First-principles data

At the DFT-HSE06 level, C on O's site next to interstitial Cu in α-quartz SiO2 (P3221) (charge +1, spin 1, about C1 symmetry, nucleus: O with 2 Si at 1.65 to 1.66 Å and 1 Cu at 2.11 Å, 3.56 Å from the atom with the most spin) (remark: the ground state is unsure; the sign means little, as η is near 1) shows a ¹⁷O C$_Q$ of -4.73 MHz and a η of 0.91. According to r2SCAN on HSE06 geometries, the Li$_\text{i}$ defect in monoclinic hafnium dioxide (charge 0, spin 1/2, about C1 symmetry, nucleus: O with 4 Hf at 2.12 to 2.28 Å, 2.13 Å from the atom with the most spin) (remark: this charge is never the stable one) has a ¹⁷O C$_Q$ of -0.57 MHz and a net spin within the atom's Voronoi cell of 0.085 electrons. At the r2SCAN on HSE06 geometries level, the P$_\text{Al}$ defect in sapphire (aluminium oxide) (charge -1, spin 1/2, about C3 symmetry, nucleus: O with 3 Al at 1.84 to 1.94 Å and 1 P at 1.88 Å, 1.88 Å from the atom with the most spin, mean of 3 alike) shows a ¹⁷O C$_Q$ of 1.95 MHz and a net spin within the atom's Voronoi cell of 0.042 electrons.